DFT results

We ran MS0 on a Sc dopant on a Ta site (ScTa) in Zr₂TaMoC₄ (P1) (1 of 4 replaced) and found that its density of states N(E) averaged over approximately EF ± 0.4 eV is 0.341 states/eV per atom.
We ran mBEEF on a neutral Ag vacancy (12-fold site) in MgAg5Zn (P4/mmm) (28-atom cell) and found that its density of states N(E) averaged over approximately EF ± 0.4 eV is 0.308 states/eV per atom.
When a neutral interstitial H atom (Hᵢ) in Zr₄RhCo (I422) (24-atom simulation cell) is calculated with GGA-PBEsol, the density of states N(E) averaged over approximately EF ± 0.4 eV is 1.168 states/eV per atom.
When Pd12Zn3Bi (P4/mmm) is calculated with N12, the density of states N(E) averaged over approximately EF ± 0.4 eV is 0.772 states/eV per atom.
When an Al dopant on a Si site (AlSi) (5-fold site) in Ca₂Pt₄GaSi₃ (C222) (1 of 9 replaced) is calculated with optPBE-vdW, the density of states N(E) averaged over approximately EF ± 0.4 eV is 0.471 states/eV per atom.
When Ti₅Se₂S₂ (C2/m) is calculated with LAK, the density of states N(E) averaged over approximately EF ± 0.4 eV is 0.703 states/eV per atom.
We ran rVV10 on YCu₂Bi₂Te₂O₄ (I4/mmm) and found that its density of states N(E) averaged over approximately EF ± 0.4 eV is 0.178 states/eV per atom.
When a neutral Zr vacancy defect (VZr) in Sc₂ZrCoCu₂Al₃ (Amm2) (36-atom simulation cell) is calculated with r²SCAN, the density of states N(E) averaged over approximately EF ± 0.4 eV is 0.771 states/eV per atom.
When an Y dopant on a Ta site (YTa) in MAX-phase Ta₂GaC (1 of 16 replaced) is calculated with r2SCAN+SOC, the density of states N(E) averaged over approximately EF ± 0.4 eV is 0.330 states/eV per atom.
We ran rev-vdW-DF2 on Sc5ZrAu4 (P4/mmm) and found that its density of states N(E) averaged over approximately EF ± 0.4 eV is 0.967 states/eV per atom.
When Mn₂ZrCSi (Cmcm) is calculated with GGA-PBEsol, the density of states N(E) averaged over approximately EF ± 0.4 eV is 0.694 states/eV per atom, the electron spin polarization in an energy window around EF is -3.95 % and the largest local magnetic moment (spin contribution) is 0.851 μB.
We ran PBEsol+SOC on GdH3 (P-3c1) and found that its density of states N(E) averaged over approximately EF ± 0.4 eV is 0.030 states/eV per atom, its largest local magnetic moment (spin contribution) is 6.761 μB and its maximum absolute local orbital moment is 0.013 μB.
We ran HSE on a C dopant on a N site (CN) in Zr₃SnN (Cmcm) (1 of 6 replaced) and found that its density of states N(E) averaged over approximately EF ± 0.4 eV is 0.379 states/eV per atom.
We ran r2SCAN+D3(BJ) on a Zr dopant on a Ta site (ZrTa) (site 1 of 2) in HfTi₂TaN₄ (P3m1) (16.7% Zr-doped) and found that its density of states N(E) averaged over approximately EF ± 0.4 eV is 0.353 states/eV per atom.
When a neutral Hf vacancy in Hf3Ta2Ga3 (P-31m) (48-atom cell) is calculated with TM, the density of states N(E) averaged over approximately EF ± 0.4 eV is 0.648 states/eV per atom.
When SrAu₃Sn₂ (C2/m) is calculated with r2SCAN+SOC, the density of states N(E) averaged over approximately EF ± 0.4 eV is 0.303 states/eV per atom.